Computed values

At the HSE06 level, Si4GeSn3 (R3m) shows a Debye temperature (elastic) of 323.5 K.